Computed values

SrPt2Al2 (I4/mmm, tetragonal) was studied in r2SCAN, where its plasma frequency ω_p equals 5.76 eV, its RMS Fermi velocity equals 7.81 ×10⁵ m/s, its ρ·λ equals 12.0 ×10⁻¹⁶ Ω m², its minimum plasma frequency equals 4.11 eV, its maximum Drude plasma frequency equals 6.43 eV and its resistivity–mean free path product along the best axis equals 9.42 ×10⁻¹⁶ Ω m².
MgNi5Zn4 (P4/mmm, tetragonal) was studied in r2SCAN, where its plasma frequency ω_p equals 5.61 eV, its RMS Fermi velocity equals 7.05 ×10⁵ m/s, its ρ·λ equals 11.7 ×10⁻¹⁶ Ω m², its minimum plasma frequency equals 5.43 eV, its maximum Drude plasma frequency equals 5.96 eV and its resistivity–mean free path product along the best axis equals 10.1 ×10⁻¹⁶ Ω m².
Pr4C2Cl5 (Immm) was studied in r2SCAN, where its plasma frequency ω_p equals 1.97 eV, its RMS Fermi velocity equals 4.31 ×10⁵ m/s, its ρ·λ equals 63.7 ×10⁻¹⁶ Ω m², its minimum plasma frequency equals 0.41 eV, its maximum Drude plasma frequency equals 3.26 eV and its resistivity–mean free path product along the best axis equals 24.1 ×10⁻¹⁶ Ω m².
La2Zn3 (Fdd2, orthorhombic) was studied in r2SCAN, where its plasma frequency ω_p equals 2.40 eV, its RMS Fermi velocity equals 2.31 ×10⁵ m/s, its ρ·λ equals 20.9 ×10⁻¹⁶ Ω m², its minimum plasma frequency equals 2.12 eV, its maximum Drude plasma frequency equals 2.66 eV and its resistivity–mean free path product along the best axis equals 17.3 ×10⁻¹⁶ Ω m².
Within r2SCAN, VPd4Al (P4/mmm) is found to have a plasma frequency ω_p of 4.39 eV, an RMS Fermi velocity of 4.05 ×10⁵ m/s, a ρ·λ of 11.8 ×10⁻¹⁶ Ω m², a minimum plasma frequency of 3.22 eV, a maximum Drude plasma frequency of 4.87 eV and a resistivity–mean free path product along the best axis of 9.61 ×10⁻¹⁶ Ω m².
Ta6NbRu2 (C2/m, monoclinic) was studied in r2SCAN, where its plasma frequency ω_p equals 4.95 eV, its RMS Fermi velocity equals 5.16 ×10⁵ m/s, its ρ·λ equals 11.5 ×10⁻¹⁶ Ω m², its minimum plasma frequency equals 4.61 eV, its maximum Drude plasma frequency equals 5.49 eV and its resistivity–mean free path product along the best axis equals 9.14 ×10⁻¹⁶ Ω m².
V6Cr2Ga (C2/m, monoclinic) was studied in r2SCAN, where its plasma frequency ω_p equals 1.75 eV, its RMS Fermi velocity equals 1.31 ×10⁵ m/s, its ρ·λ equals 23.6 ×10⁻¹⁶ Ω m², its minimum plasma frequency equals 1.67 eV, its maximum Drude plasma frequency equals 1.80 eV and its resistivity–mean free path product along the best axis equals 22.4 ×10⁻¹⁶ Ω m².
PtCu2Au5 (Pbam, orthorhombic) was studied in r2SCAN, where its plasma frequency ω_p equals 6.13 eV, its RMS Fermi velocity equals 8.70 ×10⁵ m/s, its ρ·λ equals 12.6 ×10⁻¹⁶ Ω m², its minimum plasma frequency equals 5.95 eV, its maximum Drude plasma frequency equals 6.24 eV and its resistivity–mean free path product along the best axis equals 11.7 ×10⁻¹⁶ Ω m².
Within r2SCAN, SrFeGe2 (P21/m, monoclinic) is found to have a plasma frequency ω_p of 2.07 eV, an RMS Fermi velocity of 3.00 ×10⁵ m/s, a ρ·λ of 38.9 ×10⁻¹⁶ Ω m², a minimum plasma frequency of 1.06 eV, a maximum Drude plasma frequency of 2.89 eV and a resistivity–mean free path product along the best axis of 21.3 ×10⁻¹⁶ Ω m².
Mg15In4Ga (P4/mmm, tetragonal) was studied in r2SCAN, where its plasma frequency ω_p equals 7.14 eV, its RMS Fermi velocity equals 10.7 ×10⁵ m/s, its ρ·λ equals 10.7 ×10⁻¹⁶ Ω m², its minimum plasma frequency equals 6.78 eV, its maximum Drude plasma frequency equals 7.32 eV and its resistivity–mean free path product along the best axis equals 10.2 ×10⁻¹⁶ Ω m².
Within r2SCAN, Ti4C2SeS (P-6m2, hexagonal) is found to have a plasma frequency ω_p of 2.53 eV, an RMS Fermi velocity of 3.67 ×10⁵ m/s, a ρ·λ of 32.9 ×10⁻¹⁶ Ω m², a minimum plasma frequency of 2.27 eV, a maximum Drude plasma frequency of 2.66 eV and a resistivity–mean free path product along the best axis of 29.5 ×10⁻¹⁶ Ω m².
Na3PaNp2S6 (C2/m, monoclinic) was studied in r2SCAN, where its plasma frequency ω_p equals 0.90 eV, its RMS Fermi velocity equals 1.29 ×10⁵ m/s, its ρ·λ equals 92.3 ×10⁻¹⁶ Ω m², its minimum plasma frequency equals 0.69 eV, its maximum Drude plasma frequency equals 1.16 eV and its resistivity–mean free path product along the best axis equals 59.6 ×10⁻¹⁶ Ω m².
La2GaAl7 (P-4m2, tetragonal) was studied in r2SCAN, where its plasma frequency ω_p equals 4.50 eV, its RMS Fermi velocity equals 5.98 ×10⁵ m/s, its ρ·λ equals 16.2 ×10⁻¹⁶ Ω m², its minimum plasma frequency equals 4.45 eV, its maximum Drude plasma frequency equals 4.60 eV and its resistivity–mean free path product along the best axis equals 14.6 ×10⁻¹⁶ Ω m².
La2Zn5Pb (Cmcm) was studied in r2SCAN, where its plasma frequency ω_p equals 2.79 eV, its RMS Fermi velocity equals 3.68 ×10⁵ m/s, its ρ·λ equals 27.0 ×10⁻¹⁶ Ω m², its minimum plasma frequency equals 1.90 eV, its maximum Drude plasma frequency equals 3.65 eV and its resistivity–mean free path product along the best axis equals 16.6 ×10⁻¹⁶ Ω m².
Sr4GaAs4 (P42/nmc, tetragonal) was studied in r²SCAN+rVV10, where its plasma frequency ω_p equals 1.79 eV, its RMS Fermi velocity equals 2.60 ×10⁵ m/s, its ρ·λ equals 42.7 ×10⁻¹⁶ Ω m², its minimum plasma frequency equals 1.71 eV, its maximum Drude plasma frequency equals 1.82 eV and its resistivity–mean free path product along the best axis equals 40.7 ×10⁻¹⁶ Ω m².
Within r2SCAN, TiV3W4 (Pmmm) is found to have a plasma frequency ω_p of 6.53 eV, an RMS Fermi velocity of 4.86 ×10⁵ m/s, a ρ·λ of 6.21 ×10⁻¹⁶ Ω m², a minimum plasma frequency of 5.64 eV, a maximum Drude plasma frequency of 7.48 eV and a resistivity–mean free path product along the best axis of 4.75 ×10⁻¹⁶ Ω m².
Within r2SCAN, RhCu3 (C2/m, monoclinic) is found to have a plasma frequency ω_p of 5.11 eV, an RMS Fermi velocity of 4.89 ×10⁵ m/s, a ρ·λ of 9.98 ×10⁻¹⁶ Ω m², a minimum plasma frequency of 4.13 eV, a maximum Drude plasma frequency of 5.90 eV and a resistivity–mean free path product along the best axis of 7.18 ×10⁻¹⁶ Ω m².
Within r2SCAN, ZrNiRuAl (F-43m, cubic) is found to have a plasma frequency ω_p of 4.07 eV, an RMS Fermi velocity of 4.07 ×10⁵ m/s, a ρ·λ of 13.0 ×10⁻¹⁶ Ω m² and a spin polarisation of the current of 41 %.
La4Mg3 (I4/mmm) was studied in r2SCAN, where its plasma frequency ω_p equals 4.32 eV, its RMS Fermi velocity equals 4.98 ×10⁵ m/s, its ρ·λ equals 13.6 ×10⁻¹⁶ Ω m², its minimum plasma frequency equals 3.74 eV, its maximum Drude plasma frequency equals 4.58 eV and its resistivity–mean free path product along the best axis equals 11.8 ×10⁻¹⁶ Ω m².
Pt3In2Sb (Cmcm, orthorhombic) was studied in r2SCAN, where its plasma frequency ω_p equals 5.47 eV, its RMS Fermi velocity equals 8.03 ×10⁵ m/s, its ρ·λ equals 14.3 ×10⁻¹⁶ Ω m², its minimum plasma frequency equals 4.94 eV, its maximum Drude plasma frequency equals 5.79 eV and its resistivity–mean free path product along the best axis equals 12.7 ×10⁻¹⁶ Ω m².
SrAu3In3 (Pmmn, orthorhombic) was studied in r2SCAN, where its plasma frequency ω_p equals 4.67 eV, its RMS Fermi velocity equals 7.77 ×10⁵ m/s, its ρ·λ equals 18.7 ×10⁻¹⁶ Ω m², its minimum plasma frequency equals 4.14 eV, its maximum Drude plasma frequency equals 5.36 eV and its resistivity–mean free path product along the best axis equals 14.2 ×10⁻¹⁶ Ω m².
Within r2SCAN, Mn3Pd12Sb (P4/mmm, tetragonal) is found to have a plasma frequency ω_p of 3.44 eV, an RMS Fermi velocity of 3.36 ×10⁵ m/s, a ρ·λ of 17.1 ×10⁻¹⁶ Ω m², a minimum plasma frequency of 2.84 eV, a maximum Drude plasma frequency of 3.70 eV and a resistivity–mean free path product along the best axis of 14.9 ×10⁻¹⁶ Ω m².
LaRuIr2Al4 (R-3m, rhombohedral) was studied in r2SCAN, where its plasma frequency ω_p equals 3.74 eV, its RMS Fermi velocity equals 4.72 ×10⁵ m/s, its ρ·λ equals 17.7 ×10⁻¹⁶ Ω m², its minimum plasma frequency equals 2.17 eV, its maximum Drude plasma frequency equals 4.32 eV and its resistivity–mean free path product along the best axis equals 13.6 ×10⁻¹⁶ Ω m².
ScPt2In (P4/mmm, tetragonal) was studied in r2SCAN, where its plasma frequency ω_p equals 5.09 eV, its RMS Fermi velocity equals 6.61 ×10⁵ m/s, its ρ·λ equals 13.1 ×10⁻¹⁶ Ω m², its minimum plasma frequency equals 1.80 eV, its maximum Drude plasma frequency equals 6.10 eV and its resistivity–mean free path product along the best axis equals 9.22 ×10⁻¹⁶ Ω m².
Within r2SCAN, V8Mn (I4/mmm) is found to have a plasma frequency ω_p of 5.74 eV, an RMS Fermi velocity of 3.50 ×10⁵ m/s, a ρ·λ of 5.74 ×10⁻¹⁶ Ω m², a minimum plasma frequency of 5.16 eV, a maximum Drude plasma frequency of 6.75 eV and a resistivity–mean free path product along the best axis of 3.91 ×10⁻¹⁶ Ω m².
Ca6Ni2Cu (Immm, orthorhombic) was studied in r2SCAN, where its plasma frequency ω_p equals 2.44 eV, its RMS Fermi velocity equals 3.17 ×10⁵ m/s, its ρ·λ equals 27.7 ×10⁻¹⁶ Ω m², its minimum plasma frequency equals 2.37 eV, its maximum Drude plasma frequency equals 2.50 eV and its resistivity–mean free path product along the best axis equals 25.7 ×10⁻¹⁶ Ω m².
Sr3IrSb3 (C2/m) was studied in r²SCAN+rVV10, where its plasma frequency ω_p equals 2.25 eV, its RMS Fermi velocity equals 3.59 ×10⁵ m/s, its ρ·λ equals 38.4 ×10⁻¹⁶ Ω m², its minimum plasma frequency equals 0.97 eV, its maximum Drude plasma frequency equals 3.39 eV and its resistivity–mean free path product along the best axis equals 19.2 ×10⁻¹⁶ Ω m².
Hf3Rh (P4/mmm, tetragonal) was studied in r2SCAN, where its plasma frequency ω_p equals 4.20 eV, its RMS Fermi velocity equals 3.73 ×10⁵ m/s, its ρ·λ equals 11.1 ×10⁻¹⁶ Ω m², its minimum plasma frequency equals 3.93 eV, its maximum Drude plasma frequency equals 4.33 eV and its resistivity–mean free path product along the best axis equals 10.6 ×10⁻¹⁶ Ω m².
CaCdGe (P-62m) was studied in r2SCAN, where its plasma frequency ω_p equals 0.91 eV, its RMS Fermi velocity equals 4.52 ×10⁵ m/s, its ρ·λ equals 292 ×10⁻¹⁶ Ω m², its minimum plasma frequency equals 0.78 eV, its maximum Drude plasma frequency equals 1.11 eV and its resistivity–mean free path product along the best axis equals 218 ×10⁻¹⁶ Ω m².
Within r²SCAN+rVV10, Mg7Bi5 (C2/m, monoclinic) is found to have a plasma frequency ω_p of 3.28 eV, an RMS Fermi velocity of 9.44 ×10⁵ m/s, a ρ·λ of 45.7 ×10⁻¹⁶ Ω m², a minimum plasma frequency of 0.75 eV, a maximum Drude plasma frequency of 5.57 eV and a resistivity–mean free path product along the best axis of 16.2 ×10⁻¹⁶ Ω m².
Within r2SCAN, Mn3RhP2 (Pmc21) is found to have a plasma frequency ω_p of 1.99 eV, an RMS Fermi velocity of 2.10 ×10⁵ m/s, a ρ·λ of 28.4 ×10⁻¹⁶ Ω m², a minimum plasma frequency of 1.62 eV, a maximum Drude plasma frequency of 2.19 eV and a resistivity–mean free path product along the best axis of 24.2 ×10⁻¹⁶ Ω m².
Pd3ZnSb (P21/m) was studied in r2SCAN, where its plasma frequency ω_p equals 5.36 eV, its RMS Fermi velocity equals 6.92 ×10⁵ m/s, its ρ·λ equals 12.4 ×10⁻¹⁶ Ω m², its minimum plasma frequency equals 4.15 eV, its maximum Drude plasma frequency equals 6.42 eV and its resistivity–mean free path product along the best axis equals 8.81 ×10⁻¹⁶ Ω m².